Relaxed structures from a DFT study of interstitial B near the interface of HfO2/SiO2 on Si(001) (model 2)

They can include metastable forms and reference structures, such as a clean host or a free molecule. Learned potentials proposed many of the starting structures, and made any amorphous part.

A periodic cell (BH4Hf33O130Si122, net moment 1 μB), relaxed in r2SCAN:
290
Lattice="10.8885 0 0 0 10.8885 0 -0.2638 -0.329 39.0348" pbc="T T T"
O 7.934 7.986 0.21
O 2.751 8.056 0.238
O 2.643 2.568 0.344
Si 7.321 1.62 0.636
Si 1.653 6.884 0.563
Si 9.01 9.174 0.562
Si 1.552 1.416 0.724
Si 8.942 3.436 0.71
Si 6.816 6.897 0.715
Si 3.841 9.183 0.738
Si 3.727 3.703 0.791
Si 10.772 8.012 1.716
Si 5.441 2.518 1.856
Si 10.748 2.531 1.944
Si 8.006 5.232 1.91
Si 2.652 10.72 2.026
Si 8.077 10.76 2.042
Si 2.604 5.31 2.056
Si 5.352 8.047 2.111
Si 9.45 6.635 3.191
Si 4.07 1.198 3.308
Si 1.188 3.94 3.33
Si 6.674 3.912 3.324
Si 1.204 9.33 3.252
Si 9.503 1.15 3.386
Si 4.001 6.625 3.404
Si 6.688 9.445 3.414
Si 2.643 2.573 4.627
Si 8.104 8.001 4.626
Si 8.08 2.551 4.661
Si 5.346 5.248 4.729
Si 10.747 5.311 4.673
Si 2.585 8.005 4.661
Si 10.827 10.673 4.718
Si 5.33 10.76 4.769
Si 1.311 1.188 6.014
Si 9.413 3.925 6.036
Si 1.248 6.644 6.034
Si 6.734 6.642 6.016
Si 6.727 1.225 6.069
Si 3.969 3.907 6.066
Si 9.435 9.336 6.056
Si 3.946 9.358 6.051
Si 5.364 2.572 7.424
Si 10.813 2.551 7.359
Si 2.61 5.291 7.401
Si 8.065 5.286 7.401
Si 5.342 7.987 7.374
Si 10.797 7.987 7.417
Si 2.621 10.726 7.421
Si 8.07 10.72 7.402
Si 9.446 1.204 8.74
Si 1.26 3.915 8.748
Si 6.703 9.34 8.744
Si 4.006 1.19 8.753
Si 6.719 3.945 8.79
Si 3.982 6.646 8.77
Si 9.428 6.63 8.765
Si 1.258 9.357 8.778
Si 2.652 2.566 10.084
Si 8.127 2.593 10.124
Si 5.343 5.295 10.144
Si 10.773 5.26 10.114
Si 8.067 7.988 10.117
Si 5.353 10.703 10.097
Si 10.749 10.695 10.112
Si 2.631 8.014 10.152
Si 1.259 1.189 11.371
Si 6.754 1.178 11.394
Si 4.004 3.904 11.488
Si 1.221 6.627 11.464
Si 6.723 6.645 11.508
Si 9.391 9.34 11.516
Si 4.013 9.381 11.514
Si 9.464 3.947 11.566
Si 0.015 2.525 12.813
Si 5.434 2.503 12.768
Si 2.595 5.277 12.797
Si 8.029 10.747 12.845
Si 2.58 10.779 12.772
Si 8.042 5.3 12.936
Si 10.735 7.949 12.87
Si 5.415 8.043 12.879
Si 9.487 1.189 14.121
Si 3.963 1.259 14.104
Si 3.998 6.632 14.103
Si 1.256 9.366 14.108
Si 6.716 3.818 14.249
Si 1.363 3.855 14.24
Si 6.662 9.488 14.332
Si 9.34 6.695 14.374
Si 4.951 4.906 15.331
Si 3.384 3.125 15.442
Si 10.532 4.93 15.394
Si 2.804 8.175 15.38
Si 8.368 2.661 15.546
Si 10.645 10.547 15.45
Si 4.873 10.548 15.553
Si 8.277 8.468 15.709
O 9.414 3.861 15.92
O 3.868 9.302 15.919
O 9.525 9.48 16.03
H 0.406 0.299 16.628
O 0.447 5.332 16.732
H 5.254 5.257 16.749
O 2.089 7.466 16.658
O 8.038 1.881 16.94
O 5.058 0.409 17
O 3.797 2.721 17.011
O 7.56 8.319 17.193
Si 1.188 6.474 17.541
Si 4.65 1.69 17.923
O 0.017 7.352 18.219
Si 7.607 1.455 18.448
O 7.557 10.707 18.519
O 6.086 2.071 18.618
O 2.134 5.632 18.559
Si 7.583 9.094 18.627
O 3.898 7.432 19.101
O 3.588 1.485 19.159
O 8.911 8.62 19.432
O 4.19 9.959 19.412
O 8.666 2.027 19.539
O 6.341 8.512 19.527
Si 10.352 7.897 19.623
Si 3.079 6.182 19.733
Si 4.766 8.538 19.9
Si 3.642 0.32 20.249
O 4.186 5.158 20.269
O 0.594 8.761 20.321
O 10.49 3.805 20.576
O 9.966 6.588 20.573
Si 9.666 2.397 20.8
O 6.795 5.78 20.789
O 2.033 6.559 20.944
O 2.235 -0.135 20.962
O -0.141 1.148 20.997
Si 5.424 5.104 21.309
O 4.591 0.68 21.492
O 4.264 8.373 21.453
O 5.573 3.551 21.689
Hf 8.273 6.689 21.72
O 7 10.453 21.712
Hf 0.272 5.246 21.837
Hf 1.968 8.506 21.759
Si 1.025 0.54 21.93
O 8.787 2.449 22.17
O 9.13 8.63 22.229
Si 5.713 0.21 22.51
O 6.845 7.952 22.659
Si 7.731 9.35 22.666
O 0.682 10.018 22.711
O 9.22 5.429 22.827
O 5.09 5.756 22.816
O 1.688 1.58 22.927
O 0.587 7.361 23.006
O 0.029 3.713 23.071
O 2.06 5.034 23.163
O 6.121 1.486 23.437
Hf 5.437 3.49 23.625
O 2.944 8.192 23.566
Hf 4.945 7.701 23.654
O 5.42 9.988 23.691
Hf 9.14 3.334 23.91
Hf 1.652 3.187 24.129
Hf 10.377 8.863 24.052
O 8.176 10.06 24.054
O 3.705 2.801 24.324
O 7.218 3.999 24.273
Hf 1.986 6.566 24.514
O 8.951 7.712 24.973
Hf 6.7 0.366 25.212
O 8.281 1.859 25.247
O -0.1 2.399 25.204
O 3.85 6.522 25.213
O 6.171 7.487 25.302
O 0.667 5.245 25.395
O 0.089 10.257 25.431
O 0.661 7.835 25.653
O 5.26 4.325 25.934
O 9.153 4.453 25.877
O 5.836 1.921 26.098
O 2.061 3.339 26.145
Hf 9.964 6.339 26.133
Hf 9.815 0.832 26.267
Hf 3.927 2.686 26.444
Hf 7.222 3.562 26.388
O 5.733 9.997 26.435
Hf 7.503 8.552 26.462
O 8.221 10.484 26.531
Hf 5.227 6.225 26.786
Hf 0.224 3.715 27.006
O 3.327 0.891 27.198
Hf 1.2 9.437 27.177
O 3.086 8.783 27.282
O 7.061 5.279 27.454
O 9.036 7.645 27.476
O 9.688 2.336 27.666
O 0.006 0.047 27.899
O 10.667 5.544 27.89
O 6.3 7.749 27.87
Hf 4.516 10.115 28.112
O 3.836 6.163 28.223
O 7.169 2.769 28.287
O 3.781 3.376 28.337
O 1.085 2.688 28.505
O 0.796 8.046 28.543
O 6.479 10.136 29.085
Hf 2.809 1.738 29.172
O 2.335 10.275 29.202
Hf 9.908 7.154 29.292
Hf 2.766 7.625 29.257
O 4.619 0.852 29.374
Hf 10.458 1.405 29.421
Hf 7.074 4.531 29.428
Hf 6.57 1.273 29.604
O 4.441 8.632 29.64
O 8.587 0.811 29.78
O 8.791 5.561 29.801
Hf 6.385 8.105 29.908
Hf 4.183 4.67 29.952
O 5.95 6.116 30.107
O 8.516 8.433 30.111
O 5.663 3.146 30.319
O 1.355 1.267 30.51
O 2.721 5.98 30.489
O 10.498 10.339 30.764
O 2.92 3.136 30.862
O 10.453 2.916 30.991
O -0.099 6.486 30.968
O 1.991 8.262 31.122
Hf 1.61 10.203 31.157
Hf 8.534 10.246 31.246
O 7.882 3.817 31.341
Hf 9.725 4.792 31.521
O 6.873 1.114 31.596
O 6.732 9.195 31.72
O 3.423 -0.188 31.984
Hf 1.331 2.725 32.006
O 5.006 4.664 32.19
Hf 1.614 6.525 32.219
Hf 6.373 2.974 32.265
O 0.802 4.603 32.466
O 5.41 7.335 32.638
O 1.009 0.673 32.879
O 9 5.392 33.244
Si 4.761 5.929 33.196
Si 6.178 8.656 33.151
O 8.863 10.322 33.22
Si 4.075 -0.034 33.411
O 3.196 6.179 33.371
O 4.797 1.517 33.528
O 0.628 7.638 33.548
O 5.162 9.751 33.808
O 6.624 3.313 34.224
O 7.404 8.423 34.188
Si 1.492 0.838 34.404
O 1.51 2.536 34.352
B 4.503 2.344 34.524
O 2.931 0.111 34.57
O 5.594 5.719 34.557
Si 8.569 9.521 34.598
Si 9.272 5.152 34.807
O 10.188 3.8 34.958
Si 0.085 7.643 35.052
O 9.931 8.882 35.213
Si 6.437 4.541 35.265
Si 0.791 3.54 35.504
O 10.099 6.35 35.465
O 0.575 0.384 35.634
O 1.637 4.867 35.727
O 7.925 5.014 35.671
O 7.923 10.403 35.816
O 1.377 7.525 36.066
O 5.641 4.275 36.635
Si 1.954 6.138 36.706
O 0.705 2.657 36.854
O 3.571 6.137 36.886
Si 0.16 1.137 37.022
O 9.454 1.123 37.177
Si 8.312 -0.025 37.315
Si 4.698 5.182 37.576
O 7.057 0.643 38.121
O 1.17 5.873 38.12
O 8.966 9.638 38.175
O 0.83 0.449 38.313
H 9.053 3.516 38.366
O 3.918 4.102 38.464
O 5.682 6.116 38.453
H 4.222 9.45 38.573

A periodic cell (BH4Hf33O130Si122, charge +1), relaxed in r2SCAN:
290
Lattice="10.8885 0 0 0 10.8885 0 -0.2638 -0.329 39.0348" pbc="T T T"
O 7.925 8.008 0.186
O 2.722 8.08 0.247
O 2.63 2.59 0.339
Si 7.317 1.658 0.643
Si 1.617 6.922 0.602
Si 8.99 9.204 0.553
Si 1.55 1.431 0.734
Si 8.943 3.461 0.722
Si 6.815 6.911 0.695
Si 3.826 9.205 0.733
Si 3.703 3.729 0.799
Si 10.746 8.052 1.734
Si 5.429 2.55 1.851
Si 10.744 2.545 1.95
Si 8.003 5.26 1.911
Si 2.651 10.74 2.034
Si 8.06 10.783 2.037
Si 2.583 5.331 2.067
Si 5.341 8.057 2.089
Si 9.439 6.659 3.199
Si 4.067 1.223 3.308
Si 6.668 3.937 3.32
Si 1.177 3.954 3.34
Si 1.196 9.357 3.261
Si 9.493 1.163 3.384
Si 3.996 6.644 3.4
Si 6.676 9.455 3.402
Si 2.639 2.591 4.631
Si 8.091 8.021 4.628
Si 8.073 2.57 4.655
Si 5.34 5.268 4.727
Si 10.737 5.33 4.676
Si 2.581 8.024 4.658
Si 10.819 10.694 4.723
Si 5.325 10.775 4.762
Si 1.305 1.207 6.017
Si 9.405 3.941 6.034
Si 1.246 6.661 6.031
Si 6.727 6.659 6.016
Si 3.94 9.375 6.047
Si 6.723 1.239 6.062
Si 3.966 3.925 6.066
Si 9.429 9.353 6.056
Si 5.361 2.586 7.419
Si 10.807 2.569 7.358
Si 2.605 5.307 7.399
Si 8.058 5.3 7.399
Si 5.335 8.005 7.371
Si 10.795 8.004 7.412
Si 2.617 10.741 7.418
Si 8.066 10.738 7.4
Si 4.004 1.204 8.747
Si 9.443 1.219 8.738
Si 1.257 3.929 8.746
Si 6.7 9.355 8.739
Si 6.715 3.957 8.788
Si 9.431 6.642 8.755
Si 3.977 6.661 8.766
Si 1.254 9.374 8.778
Si 2.648 2.576 10.079
Si 8.126 2.606 10.123
Si 5.337 5.306 10.137
Si 10.77 5.272 10.11
Si 2.627 8.028 10.149
Si 8.072 8 10.102
Si 5.351 10.718 10.091
Si 10.748 10.714 10.112
Si 1.257 1.209 11.378
Si 6.754 1.188 11.39
Si 3.999 3.91 11.481
Si 1.22 6.636 11.458
Si 6.731 6.653 11.485
Si 4.011 9.396 11.507
Si 9.392 9.35 11.507
Si 9.465 3.958 11.565
Si 2.576 -0.1 12.772
Si 0.017 2.547 12.827
Si 5.431 2.511 12.761
Si 2.592 5.283 12.79
Si 5.433 8.056 12.848
Si 8.034 10.756 12.838
Si 8.035 5.305 12.924
Si 10.734 7.958 12.861
Si 9.492 1.191 14.12
Si 3.961 1.27 14.1
Si 4.027 6.636 14.055
Si 1.253 9.368 14.107
Si 6.715 3.822 14.244
Si 1.363 3.883 14.265
Si 6.667 9.493 14.319
Si 9.333 6.699 14.355
Si 4.955 4.921 15.32
Si 2.838 8.168 15.323
Si 3.391 3.138 15.439
Si 10.509 4.946 15.406
Si 8.363 2.657 15.539
Si 4.878 10.549 15.533
Si 10.645 10.548 15.453
Si 8.28 8.469 15.692
O 9.405 3.857 15.922
O 3.875 9.302 15.903
O 9.514 9.491 16.04
H 0.402 0.296 16.636
O 2.182 7.373 16.586
H 5.252 5.284 16.738
O 0.33 5.393 16.79
O 8.038 1.881 16.949
O 5.072 0.389 16.998
O 3.814 2.723 17.01
O 7.581 8.303 17.202
Si 1.198 6.51 17.495
Si 4.652 1.673 17.904
O 0.124 7.557 18.12
Si 7.603 1.442 18.441
O 7.616 10.688 18.539
O 6.08 2.033 18.634
O 2.082 5.652 18.56
Si 7.591 9.082 18.619
O 3.581 1.448 19.137
O 3.982 7.339 19.097
O 4.123 9.895 19.406
O 8.862 8.491 19.502
O 8.631 2.014 19.567
Si 10.423 7.929 19.553
O 6.354 8.543 19.558
Si 3.071 6.143 19.717
Si 4.768 8.501 19.886
Si 3.65 0.297 20.231
O 4.108 5.051 20.278
O 0.57 8.828 20.344
O 10.081 6.56 20.402
O 10.488 3.682 20.681
O 6.697 5.818 20.654
Si 9.656 2.276 20.814
O 10.723 1.013 20.919
O 2.061 6.605 20.925
O 2.268 -0.133 21.015
Si 5.406 5.063 21.245
O 4.641 0.666 21.44
Hf 8.227 6.855 21.353
O 4.266 8.35 21.445
O 5.647 3.533 21.683
Hf 1.998 8.499 21.722
Hf 0.13 5.243 21.818
Si 0.996 0.506 21.914
O 7.05 10.523 21.864
O 8.835 2.241 22.231
O 9.111 8.715 22.293
O 9.09 5.634 22.521
O 6.804 7.937 22.548
Si 5.677 0.222 22.554
O 5.068 5.704 22.776
Si 7.67 9.316 22.757
O 0.712 10.005 22.755
O 1.511 1.657 22.886
O 0.591 7.322 22.972
O 1.977 4.973 23.091
O 10.686 3.905 23.293
O 5.986 1.479 23.548
O 2.928 8.146 23.54
Hf 5.379 3.572 23.613
Hf 4.929 7.69 23.578
O 5.319 9.952 23.67
Hf 9.034 3.083 23.987
Hf 10.418 8.764 23.992
Hf 1.516 3.206 24.141
O 3.624 2.89 24.312
O 7.201 3.889 24.322
O 7.938 9.829 24.28
Hf 1.99 6.495 24.447
O 9.015 7.56 24.907
O 10.66 2.261 25.24
O 3.838 6.481 25.174
O 6.169 7.45 25.223
Hf 6.557 0.303 25.297
O 8.182 1.722 25.383
O 0.752 5.125 25.414
O -0.024 10.129 25.474
O 0.695 7.731 25.626
O 5.228 4.329 25.87
O 9.103 4.348 25.973
Hf 10.015 6.202 26.071
O 5.757 1.887 26.249
O 1.933 3.117 26.167
Hf 7.637 8.458 26.294
Hf 9.744 0.693 26.383
Hf 3.869 2.723 26.4
Hf 7.132 3.49 26.442
O 5.569 9.965 26.443
Hf 5.219 6.269 26.721
O 8.134 10.392 26.674
Hf 0.157 3.558 27.056
Hf 1.144 9.305 27.142
O 3.052 8.793 27.241
O 3.275 0.97 27.284
O 9.08 7.468 27.406
O 6.838 5.138 27.566
O 9.695 2.159 27.808
O 6.431 7.714 27.755
O -0.154 5.43 27.858
O 0.028 -0.077 27.972
Hf 4.452 10.169 28.129
O 3.774 3.55 28.278
O 3.898 6.24 28.253
O 7.241 2.693 28.384
O 0.801 7.924 28.541
O 1.047 2.658 28.619
O 6.478 10.168 29.046
Hf 2.887 1.924 29.185
Hf 10.01 6.909 29.229
O 4.665 0.959 29.334
Hf 2.766 7.748 29.301
O 2.428 10.04 29.272
Hf 7.169 4.451 29.533
Hf 10.557 1.278 29.572
O 4.552 8.596 29.572
Hf 6.623 1.201 29.661
O 8.961 5.232 29.771
Hf 6.49 8.118 29.754
Hf 4.124 4.855 29.93
O 6.009 6.075 29.993
O 8.661 8.282 29.981
O 8.612 0.704 30.154
O 5.579 3.34 30.256
O 2.671 6.047 30.505
O 1.559 1.25 30.571
O 2.919 3.329 30.803
O -0.128 10.317 30.796
O -0.17 6.394 31.031
O 10.543 2.735 31.183
O 2.012 8.253 31.215
Hf 8.88 9.937 31.269
Hf 1.934 10.215 31.272
O 7.803 3.661 31.408
Hf 9.721 4.61 31.626
O 6.932 9.087 31.611
O 3.833 -0.261 31.652
O 6.291 1.085 31.678
Hf 1.505 2.722 32.097
O 4.913 4.951 32.168
Hf 1.528 6.541 32.285
Hf 5.969 3.178 32.364
Si 4.956 0.477 32.508
O 0.832 4.565 32.504
O 5.233 7.629 32.711
O 1.58 0.634 33.033
O 4.429 1.913 33.041
Si 6.247 8.83 33.086
Si 4.685 6.184 33.249
O 8.942 10.266 33.217
O 8.972 5.344 33.279
O 3.111 6.298 33.459
O 5.534 10.226 33.524
O 0.51 7.651 33.564
O 6.527 3.483 34.192
O 7.394 8.466 34.174
O 1.512 2.667 34.382
O 5.6 5.912 34.536
Si 1.782 1.009 34.594
Si 8.558 9.548 34.637
Si 9.207 5.174 34.866
O 10.129 3.832 35.048
Si 0.027 7.674 35.096
Si 6.364 4.674 35.256
O 9.904 8.923 35.287
B 3.528 0.737 35.489
O 10.035 6.384 35.494
O 0.683 0.424 35.619
Si 0.746 3.611 35.565
O 7.85 5.086 35.722
O 1.591 4.939 35.769
O 7.898 10.456 35.805
O 1.333 7.579 36.077
O 4.478 0.589 36.211
O 5.442 4.324 36.516
Si 1.906 6.208 36.759
O 0.729 2.67 36.871
O 3.519 6.227 36.931
Si 0.189 1.138 37.02
O 9.484 1.123 37.112
Si 8.307 0.016 37.31
Si 4.638 5.233 37.584
O 7.085 0.71 38.121
O 1.103 5.928 38.148
O 8.949 9.668 38.16
O 0.838 0.453 38.316
H 9.051 3.52 38.369
O 5.718 6.096 38.41
O 3.868 4.15 38.468
H 4.192 9.466 38.559

A periodic cell (BH4Hf33O130Si122, charge +2, net moment 1 μB), relaxed in r2SCAN:
290
Lattice="10.8885 0 0 0 10.8885 0 -0.2638 -0.329 39.0348" pbc="T T T"
O 7.915 7.968 0.205
O 2.718 8.059 0.273
O 2.636 2.545 0.396
Si 8.996 9.155 0.542
Si 7.367 1.618 0.59
Si 1.609 6.901 0.596
Si 8.967 3.435 0.707
Si 6.799 6.878 0.707
Si 3.822 9.182 0.745
Si 1.544 1.401 0.789
Si 3.715 3.686 0.817
Si 5.458 2.493 1.841
Si 10.745 8.017 1.756
Si 8.006 5.221 1.908
Si 10.739 2.529 1.984
Si 8.069 10.75 2.023
Si 2.585 5.307 2.066
Si 5.337 8.035 2.11
Si 2.653 10.702 2.072
Si 9.435 6.62 3.2
Si 4.083 1.19 3.311
Si 1.186 3.935 3.347
Si 6.673 3.894 3.312
Si 1.19 9.321 3.277
Si 9.484 1.132 3.389
Si 3.989 6.616 3.404
Si 6.684 9.433 3.397
Si 2.644 2.559 4.637
Si 8.089 7.987 4.634
Si 8.066 2.535 4.67
Si 5.338 5.229 4.723
Si 10.734 5.299 4.689
Si 2.573 7.989 4.678
Si 10.809 10.662 4.735
Si 5.331 10.743 4.775
Si 1.301 1.176 6.014
Si 9.402 3.907 6.037
Si 1.236 6.627 6.042
Si 6.719 6.624 6.011
Si 3.939 9.344 6.049
Si 6.718 1.207 6.074
Si 3.965 3.894 6.067
Si 9.421 9.318 6.06
Si 10.802 2.534 7.366
Si 5.351 2.554 7.432
Si 2.6 5.271 7.41
Si 8.051 5.268 7.404
Si 5.328 7.968 7.379
Si 10.781 7.968 7.427
Si 2.609 10.709 7.424
Si 8.059 10.7 7.412
Si 9.435 1.184 8.739
Si 1.247 3.896 8.749
Si 6.689 9.319 8.743
Si 3.992 1.17 8.752
Si 6.708 3.924 8.788
Si 3.969 6.627 8.769
Si 9.413 6.608 8.765
Si 1.247 9.337 8.775
Si 2.636 2.544 10.09
Si 8.113 2.568 10.128
Si 10.757 5.237 10.12
Si 5.329 5.273 10.145
Si 8.049 7.964 10.123
Si 5.337 10.681 10.101
Si 10.736 10.672 10.114
Si 2.615 7.991 10.155
Si 1.243 1.165 11.367
Si 6.738 1.155 11.391
Si 3.989 3.881 11.482
Si 1.205 6.606 11.46
Si 6.705 6.619 11.504
Si 9.376 9.318 11.51
Si 3.995 9.357 11.51
Si 9.447 3.921 11.564
Si -0.006 2.491 12.816
Si 5.416 2.479 12.768
Si 2.577 5.252 12.794
Si 8.011 10.72 12.846
Si 2.56 10.753 12.775
Si 8.021 5.271 12.936
Si 10.718 7.925 12.87
Si 5.395 8.016 12.878
Si 3.944 1.232 14.095
Si 9.469 1.154 14.121
Si 3.981 6.604 14.096
Si 1.233 9.343 14.106
Si 1.35 3.821 14.225
Si 6.697 3.792 14.248
Si 6.645 9.457 14.322
Si 9.321 6.665 14.36
Si 4.936 4.885 15.333
Si 3.37 3.101 15.436
Si 10.507 4.891 15.376
Si 2.784 8.146 15.374
Si 8.343 2.623 15.548
Si 4.853 10.516 15.546
Si 10.625 10.515 15.461
Si 8.259 8.432 15.703
O 9.39 3.824 15.902
O 3.849 9.271 15.91
O 9.503 9.445 16.03
H 0.382 0.265 16.64
O 2.06 7.433 16.643
H 5.237 5.237 16.75
O 0.425 5.285 16.709
O 8.018 1.845 16.942
O 5.041 0.381 16.985
O 3.785 2.698 17
O 7.538 8.266 17.181
Si 1.173 6.421 17.516
Si 4.629 1.659 17.909
O -0.002 7.287 18.204
Si 7.575 1.402 18.441
O 2.134 5.563 18.506
O 7.531 10.654 18.501
O 6.061 2.027 18.615
Si 7.559 9.045 18.612
O 3.897 7.364 19.049
O 3.555 1.441 19.13
O 8.874 8.552 19.43
O 4.149 9.905 19.381
O 8.628 1.948 19.549
O 6.318 8.476 19.518
Si 10.324 7.843 19.595
Si 3.077 6.11 19.68
Si 4.74 8.484 19.85
Si 3.627 0.279 20.218
O 4.182 5.087 20.227
O 0.554 8.728 20.286
O 10.436 3.717 20.569
O 9.945 6.545 20.564
Si 9.628 2.303 20.803
O 6.785 5.724 20.756
O 2.022 6.503 20.878
O 2.228 10.707 20.945
O 10.73 1.075 20.997
Si 5.415 5.04 21.269
O 4.588 0.659 21.444
O 4.222 8.306 21.4
O 5.591 3.497 21.681
Hf 8.242 6.647 21.686
Hf 1.971 8.441 21.663
Hf 0.22 5.155 21.803
O 6.985 10.469 21.82
Si 1.02 0.478 21.918
O 8.757 2.329 22.188
O 9.065 8.659 22.274
Si 5.626 0.177 22.543
O 6.775 7.888 22.577
Si 7.625 9.286 22.726
O 0.692 9.941 22.681
O 9.164 5.357 22.785
O 5.059 5.693 22.781
O 1.655 1.506 22.948
O 0.562 7.258 22.922
O -0.032 3.638 23.072
O 2.031 4.933 23.077
O 5.98 1.432 23.526
O 2.874 8.118 23.491
Hf 5.396 3.532 23.618
Hf 4.886 7.704 23.58
O 5.244 9.892 23.622
Hf 9.088 3.219 23.914
Hf 10.408 8.751 23.932
Hf 1.594 3.128 24.126
O 7.881 9.829 24.24
O 3.663 2.849 24.324
O 7.204 3.92 24.299
Hf 1.977 6.466 24.41
O 8.971 7.556 24.819
O -0.167 2.321 25.241
O 3.808 6.539 25.188
O 6.151 7.48 25.209
Hf 6.597 0.37 25.291
O 8.229 1.79 25.305
O 0.639 5.137 25.273
O -0.093 10.155 25.374
O 0.672 7.74 25.561
O 5.26 4.387 25.84
O 9.098 4.366 25.948
Hf 9.972 6.219 26.003
O 5.803 1.956 26.217
O 1.988 3.29 26.151
Hf 7.636 8.525 26.239
Hf 9.762 0.764 26.352
Hf 3.898 2.792 26.432
Hf 7.166 3.524 26.424
O 5.601 10.024 26.434
O 8.151 10.459 26.627
Hf 5.244 6.305 26.697
Hf 0.178 3.604 27.021
Hf 1.032 9.304 27.026
O 3.327 1.049 27.239
O 9.14 7.583 27.314
O 2.948 9.021 27.349
O 6.876 5.19 27.537
O 6.478 7.774 27.722
O 9.701 2.214 27.793
O -0.144 5.494 27.792
O 0.059 -0.043 27.899
Hf 4.495 10.333 28.141
O 3.887 6.343 28.198
O 3.817 3.615 28.264
O 7.249 2.746 28.422
O 1.081 2.638 28.538
O 0.815 8.026 28.546
O 6.496 10.287 29.101
Hf 2.869 1.907 29.204
Hf 10.01 6.985 29.156
O 4.769 1.154 29.269
Hf 2.789 7.837 29.254
O 2.681 10.571 29.445
Hf 7.158 4.547 29.51
O 4.562 8.707 29.536
Hf 10.574 1.398 29.608
O 8.953 5.319 29.746
Hf 6.51 8.205 29.703
Hf 6.647 1.317 29.77
O 8.697 8.39 29.835
Hf 4.089 4.911 29.876
O 6.006 6.164 29.937
O 8.628 0.771 30.247
O 5.588 3.428 30.279
O 2.654 6.168 30.437
O 1.522 1.438 30.679
O 2.863 3.473 30.66
O -0.04 10.402 30.711
O 10.66 6.579 31.008
O 10.479 2.926 31.072
O 2.044 8.444 31.122
Hf 9.006 9.957 31.222
Hf 2.013 10.42 31.361
O 7.741 3.819 31.463
Hf 9.723 4.751 31.615
O 7.097 9.047 31.572
O 6.133 1.243 31.873
O 3.859 -0.122 32.085
Hf 1.564 2.934 32.124
O 4.879 5.041 32.126
Hf 1.508 6.731 32.188
Hf 5.977 3.332 32.358
O 0.822 4.76 32.441
O 5.45 7.546 32.631
Si 5.163 0.323 32.883
O 1.368 0.707 33.035
Si 6.538 8.643 33.049
O 3.468 2.867 33.13
Si 4.645 6.253 33.204
O 9.002 10.297 33.185
O 9.007 5.387 33.331
O 3.097 6.54 33.348
O 0.532 7.785 33.543
O 5.876 9.987 33.62
O 4.852 1.322 34.141
B 3.613 1.893 34.061
O 7.727 8.275 34.092
O 6.523 3.653 34.188
O 0.991 2.732 34.374
Si 1.77 1.228 34.52
O 5.364 5.965 34.605
Si 8.691 9.538 34.595
Si 9.119 5.375 34.935
Si 0.103 7.791 35.087
Si 6.29 4.82 35.264
O 10.086 9.118 35.312
O 9.872 4.012 35.408
O 10.005 6.583 35.489
Si 0.518 3.656 35.669
O 7.706 5.436 35.705
O 1.117 0.434 35.767
O 1.492 4.924 35.785
O 7.883 10.328 35.774
O 1.395 7.588 36.068
O 5.457 4.322 36.542
Si 1.869 6.186 36.746
O 9.604 0.95 36.946
Si 0.312 1.093 37.028
O 0.658 2.684 36.956
O 3.475 6.162 36.97
Si 8.382 -0.073 37.238
Si 4.61 5.192 37.602
O 7.189 0.682 38.068
O 1.056 5.942 38.148
O 8.975 9.597 38.155
O 0.817 0.421 38.399
H 9.097 3.478 38.356
O 3.878 4.07 38.475
O 5.659 6.074 38.457
H 4.187 9.449 38.574
